## monoclinic Ta2NiGe (010) surface (P21/m), 5.4-Å-thick slab
r2SCAN+rVV10 results
surface energy σ: 2.83 J/m2